First-principles data

With transition-state theory on rev-vdW-DF2//r2SCAN+rVV10, we obtain for the reaction N-H* + MoO2Cl2 → N-MoO2Cl* + HCl at a full inhibitor layer of butanoic acid (bound by nPrCOOH + NH2* → C4H7O2* + NH3; 4.3 per nm²), less one molecule per cell, on amorphous Si3N4 with surface densities of 4.3 NH2 and 4.3 NH per nm² (in-plane cell area 1.16 nm², pressure of the gas 10 Pa) (remark: not checked against measurements; its edge-sharing tetrahedra may be unusually reactive; one patch of a glass that a learned potential made; the slab has a lower form; with estimated vibrations) a log10(net TOF / s⁻¹) at 250 °C, without competing reactions of -7.1, a log10(net TOF / s⁻¹) at 400 °C, without competing reactions of -5.7 and a log10(net TOF / s⁻¹) at 550 °C, without competing reactions of -4.7. With harmonic transition-state theory on r2SCAN+rVV10//rev-vdW-DF2, we obtain for the reaction Al(hfac)(CH3)2* → Al(hfac)(CH3)* + CH3* on Rh(111) (hfac: hexafluoroacetylacetonate) (remark: the same calculation in rev-vdW-DF2 missed its lab check on barriers; the barrier may be far too high, as the path may not begin at the reactant's lowest pose; the path may not begin at the reactant's pose; the slab's lower magnetic state isn't used) a log10(k_rev/s⁻¹) at 300 °C, per site at unit coverages of 4.8 and a log10 of the reactive sticking probability at 300 °C of 0.0. With r2SCAN+rVV10, we obtain for the reaction Si-C + NH3 → Si-NH2 + H-C of one molecule with one Si-C bond in hydrogenated amorphous silicon-carbon alloy (a-SiC:H) with 42 at.% H (model composition Si40C44H60) (at one 1.92 Å bond picked for a low transition state, with the attacked Si bonded to 1 H and 3 C, and the leaving C to 4 Si at angles of 82°, 110° and 130° to the bond, in the product) (remark: the glass is a bond-switching model; the molecule falls apart with no barrier) a Bader atomic charge Q of the attacked silicon centre of 2.84 e, a Bader effective charge of the departing C atom of -2.15 e, a Bader charge q of the N from the incoming molecule of -1.59 e and a Bader effective charge of the H atom that undergoes transfer of 0.14 e. Calculations on a vacuum-separated Hf0.5Zr0.5O2 (011) slab containing 8 cation planes and constructed from the non-centrosymmetric orthorhombic structure (space group Pca2_1) (spontaneous polarization along c, Hf/Zr/Hf/Zr plane sequence, top and bottom surfaces each with 1 HF added per 37 Å²) with r2SCAN+rVV10 (remark: not checked against measurements; it may have no barrier to the lower form; only metastable) yield a mean metal–OH distance for OH bonded to 2 metal atoms at the negative polar face of 2.19 Å and an average net Bader charge of 2-fold cation-coordinated OH at the negative polar surface of -0.69 e. Calculations on a surface Ir atom (bonded to 9 Ir, and to C of the adsorbate; 0.1 Å above the adsorbate-free surface's top heavy atom; one of 2 alike) beside reacted InMe3 (split into CH3In (on Ir) and 2 × CH3 (on Ir)) on bare Ir(111) (coverage 0.98 per nm²) with r2SCAN ΔSCF on r2SCAN+rVV10 geometries (remark: its lab check passed, but had no case like this; other products may be lower) yield a BE(Ir 4f7/2) relative to the Fermi edge with single-line experimental calibration of 60.50 eV, a ΔBE(Ir 4f7/2) vs. the substrate peak of -0.31 eV, an Ir 4f7/2 BE shift from the substrate line (initial-state part only) of -0.42 eV and a final-state (screening) contribution to the Ir 4f7/2 binding energy shift from the substrate line of 0.11 eV. Calculations on the point defect B_i in zinc-blende gallium(III) arsenide (μi = μi(pure element) for every species) with rev-vdW-DF2 with HSE06 band edges (remark: a lower state may be missing; not checked against measurements) yield an E_form (EF at midgap) of 3.64 eV and a favoured charge state with the Fermi energy at the middle of the band gap of 1 e. With LAK with a full core hole on r2SCAN geometries, we obtain for an O atom (neighbours Ga at 1.81 Å (which has 4 O), Zn at 2.01 Å (4 O), In at 2.13 Å (5 O); 2.88 Å from the defect) at an O vacancy (charge 0; the missing O was bonded to 1 In and 2 Ga; nearest metals Ga at 1.5 Å, Ga at 1.7 Å, In at 2.4 Å, In at 3.2 Å and Ga at 3.6 Å) in amorphous InGaZnO4 (cooled at 3 K/ps) (1 eV broadening, energy scale calibrated to ZnO's measured peak) (remark: such values missed their lab check; a learned potential made the glass) a leading-edge position of the O K-edge XAS at σ_abs = 0.25 Mb of 531.86 eV, an intensity-weighted mean energy of the O K-edge absorption (528–548 eV) of 538.49 eV, an E_peak (O K-edge XAS, peak 1 of 3) of 534.1 eV, a photon energy of O K-edge absorption peak 2 of 3 of 537.9 eV and a position of the 3rd of 3 oxygen K-edge X-ray absorption peaks of 546.1 eV. With optB88-vdW//rev-vdW-DF2, we obtain for the surface step CH3C(O)2CHC(CH2)O* + O* → CH3C(O)2CHC(CH)O* + OH* on the (10-11) face of ruthenium (remark: not checked against measurements) a reaction energy at infinite separation of the adsorbed species of 0.78 eV.